Calculated properties

With r2SCAN+rVV10, we obtain for a surface Pt atom (bonded to 9 Pt, and to C of the adsorbate; 0.2 Å above the adsorbate-free surface's top heavy atom) beside the adsorbed product of the step AlMe2* → AlMe* + Me* (earlier: AlMe3 monomer dissociates at its bond to Me) on bare (111)-oriented platinum surface (0.94 nm⁻² coverage) (remark: one Me had left the Al atom beforehand, which the equation doesn't show; the program warned about the relaxation's electronic state; the product may have lower forms) a shortest Pt–Pt bond length of 2.77 Å, an upper end of the Pt–Pt bond-length range of 2.94 Å and a r(Pt_surf–C_ads) of 2.05 Å. Calculations on interstitial O near the interface of amorphous HfO2 on amorphous Al2O3 (1.8 Å into the amorphous HfO2 from interface 1, bonded to 2 Al + 1 O at charge +2, bonded to 4 Al at charge -2) with r²SCAN (remark: one site in one model; the defect moves or rebonds away from this site; its depth differs with its charge; the same calculation in HSE06 missed its lab check) yield a defect effective U parameter centered on charge state +1 of -0.21 eV. Calculations on the reaction Sn(NMe2)4 → Sn(NMe2)3* + NMe2* (dissociative adsorption) on clean anatase TiO₂(101) (in-plane supercell area of 1.16 nm²) with RPBE//r2SCAN+rVV10 (remark: not checked against measurements) yield an adsorption energy E_ads of the reactant (negative = exothermic) of 1.32 eV, an energy change on forming the product from the separated reactants of 0.85 eV and a reaction energy from separated reactants to product at the most stable site found of 0.49 eV. With optB88-vdW//rev-vdW-DF2, we obtain for SiH₃* on Mo₃Si(110) (Si-terminated) with 4.4 Cl per nm² pre-adsorbed (in-plane cell area 1.35 nm²) (remark: the same calculation in rev-vdW-DF2 missed its lab check on clean surfaces) an energy of formation from SiH₄(g) and H₂(g) of -1.18 eV and an adsorption energy penalty vs. the clean surface (positive = weaker binding) of -0.20 eV.